{"formula": "CdTe", "case": "point defect Sb_{Cd}, net magnetization 0 μB (q = +1), 1 μB (q = 0)", "xc": "r²SCAN", "remark": "one vibration describes it poorly; such barriers missed their lab check, and real ones can be far lower", "classical barrier for electron capture at charge state +1 (configuration-coordinate diagram) [eV]": 0.16}
{"formula": "bixbyite In2O3", "sg": "Ia-3", "case": "Ag on In's site, on the In site with 6 O neighbours at a mean 2.19 Å, net spin 1 μB at charge +1 and 0 μB at charge 0, in a metastable form at charge +1", "xc": "HSE", "remark": "the host also self-traps holes; from an extrapolated curve; such barriers missed their lab check, and real ones can be far lower", "classical barrier to hole trapping by the defect in charge state 0, from configuration-coordinate curves [eV]": 0.00}
{"formula": "alpha-quartz SiO2", "case": "point defect F_{i}, net magnetization 1 μB (q = 0), 0 μB (q = -1)", "xc": "DD-r2SCAN", "remark": "from an extrapolated curve; such barriers missed their lab check, and real ones can be far lower", "classical barrier to hole trapping by the defect in charge state -1, from configuration-coordinate curves [eV]": 1.36}
{"formula": "monoclinic ZrO2", "sg": "No. 14", "case": "point defect Tc_{Zr}, spin magnetic moments of 2 and 1 μB in charge states -3 and -4, respectively, metastable in charge state -4", "xc": "r²SCAN", "remark": "one charge is never the lowest (negative U); the spin is unsure; one charge would lose its carrier to a band; such barriers missed their lab check, and real ones can be far lower", "classical barrier for electron capture at charge state -3 (configuration-coordinate diagram) [eV]": 0.49}
{"formula": "rhombohedral LaAlO3", "sg": "No. 167", "case": "point defect Sb_{Al}, net magnetization 0 μB (q = +2), 1 μB (q = +1)", "xc": "r²SCAN", "remark": "one charge is never the lowest (negative U); such barriers missed their lab check, and real ones can be far lower", "classical barrier to hole trapping by the defect in charge state +1, from configuration-coordinate curves [eV]": 1.35}
{"formula": "A-type La2O3", "case": "point defect O_{i}, net magnetization 1 μB (q = -1), 0 μB (q = -2)", "xc": "HSE", "remark": "one charge is never the lowest (negative U); the carrier changes its orbital on the way; the host also self-traps holes; from an extrapolated curve; such barriers missed their lab check, and real ones can be far lower", "classical barrier to hole trapping by the defect in charge state -2, from configuration-coordinate curves [eV]": 0.03}
{"formula": "ordered Hf0.5Zr0.5O2", "sg": "No. 7", "case": "point defect La_{Hf}, net magnetization 1 μB (q = 0), 0 μB (q = -1)", "xc": "r²SCAN", "remark": "the same atoms are lower as another defect; such barriers missed their lab check, and real ones can be far lower", "classical barrier for electron capture at charge state 0 (configuration-coordinate diagram) [eV]": 1.48}
{"formula": "monoclinic HfO2", "sg": "P21/c", "case": "W on Hf's site next to a vacancy of O, on the O site with 3 Hf neighbours at a mean 2.08 Å, net spin 2 μB at charge 0 and 3 μB at charge -1, in a metastable form at charge 0", "xc": "HSE", "remark": "such barriers missed their lab check, and real ones can be far lower", "classical barrier for electron capture at charge state 0 (configuration-coordinate diagram) [eV]": 0.04, "Marcus electron-capture barrier, q = 0 [eV]": 0.03}